Simulation summary

[SevenNet-l3i5 (machine-learned potential)] Cu4InGa3O8 [No. 164]: frequency of the lowest Γ-point optical mode (negative values denote imaginary frequencies) = 29.55 1/cm
[MACE-MPA-0 (machine-learned potential)] ZrCo6Ge3Si3 [P-6m2]: frequency of the lowest Γ-point optical mode (negative values denote imaginary frequencies) = 21.45 1/cm
[PET-OMat-S (machine-learned potential)] Pb4S2SeTe [No. 65]: frequency of the lowest Γ-point optical mode (negative values denote imaginary frequencies) = -65.91 1/cm
[PET-OMat-S+D3(BJ) (machine-learned potential)] Cu2BiSbS4 [No. 11]: frequency of the lowest Γ-point optical mode (negative values denote imaginary frequencies) = 27.53 1/cm